Computed values

## Ni6TiSiGe3 (P-6m2)
DFT (LDA) results
D(E) averaged from about 0.4 eV below to about 0.4 eV above EF: 0.596 states/eV per atom

## AgInGeS4 (I-4), P_S defect, sublattice concentration 1/20
DFT (LDA) results
net μ_spin per cell: 1 μB
largest local spin magnetic moment μ_spin: 0.711 μB

## intermetallic Pd4Ag3 (C2/m)
PET-OMAD-S (machine-learned potential) results
atomic volume: 15.4 Å3/atom

## intermetallic Mg3IrCu (Cmcm), (010) slab, thickness t = 16.4 Å
DFT (r2SCAN) results
D(E) averaged from about 0.2 eV below to about 0.2 eV above EF: 0.358 states/eV per atom

## intermetallic YPt2Sn (P6_3/mmc), (10-10) slab, thickness t = 3.9 Å
hybrid DFT (HSE06) results
remark: doubtful: it includes the strain energy of another functional's geometry
surface energy per unit area: 1.80 J m-2

## barium tantalum niobium oxide Ba5Ta2Nb2O15 (P3m1)
hybrid DFT (HSE06) results
computed E_gap: 4.24 eV

## lithium silver carbide LiAgC2 (P-6m2)
hybrid DFT (HSE06) results
computed E_gap: 2.42 eV

## ordered Hf0.5Zr0.5Si (P4/mmm)
DFT (r2SCAN) results
lattice parameter a: 3.798 Å
cell parameter along the c axis: 5.370 Å
volumetric mass density: 6.985 g/cm³
mean nearest-neighbor separation: 2.685 Å
minimum interatomic distance: 2.685 Å